Calculations on MnSn(BO3)2 (R-3) with r2SCAN+U yield a formation energy of -2.4 eV/atom. With r2SCAN meta-GGA, we obtain for AcTaO4 (P2/c) a magnetization M of 0.0 Bohr magnetons per atom.